Calculated properties

HfWS2Te2 [P-6m2] / vdW-DF2 / ΔH_f -0.75 eV/atom
monoclinic Ag4CaBaS4 [C2/m, #12] / r2SCAN+D3(BJ) (remark: doubtful: it includes the strain energy of another functional's geometry) / ΔH_f -1.06 eV/atom
tetragonal GaCu2Mn [P4/mmm, #123] / r2SCAN-L (remark: not the ground state; doubtful: it includes the strain energy of another functional's geometry) / ΔH_f -0.07 eV/atom
orthorhombic Cr2MnMo3V6 [Cmmm, #65] / DFT (PBEsol) / ΔH_f -0.12 eV/atom
ZnNiH3 [Pm-3m] / DFT (r2SCAN) / ΔH_f 0.23 eV/atom
tetragonal InAg2BO4 [I-4, #82] / hybrid DFT (HSE06) / ΔH_f -1.20 eV/atom
rhombohedral Al4CdAs4Te [R3m, #160] / DFT (r2SCAN) / ΔH_f -0.55 eV/atom
RuCuNiAl3 [P3m1] / SCAN / ΔH_f -0.67 eV/atom
cubic Sn2Zn [Fm-3m, #225] / mBEEF / ΔH_f 0.07 eV/atom
W2IrPt [Cmmm] / hybrid DFT (HSE06) (remark: doubtful: it includes the strain energy of another functional's geometry) / ΔH_f -0.27 eV/atom
YNi2B2 [C2/c] / OFR2 (remark: doubtful: it includes the strain energy of another functional's geometry) / ΔH_f -0.61 eV/atom
BaZnO2 [P3121] / hybrid DFT (HSE06) / ΔH_f -2.14 eV/atom
rhombohedral Zn3Mg2 [R-3m, #166] / PET-OMat-S (machine-learned potential) / ΔH_f 0.00 eV/atom
tetragonal Zn3AuPt2 [P4/mmm, #123] / DFT (LDA) / ΔH_f -0.45 eV/atom
rhombohedral TlAg2PBr6 [R-3, #148] / DFT (r2SCAN) / ΔH_f -0.57 eV/atom
tetragonal GaAgSe2 [P42/m, #84] / DFT (PBEsol) / ΔH_f -0.31 eV/atom [observed: GaAgSe2 (I-42d): formation enthalpy = -239.4 kJ/mol, or -0.6203 eV/atom (298 K, EMF)]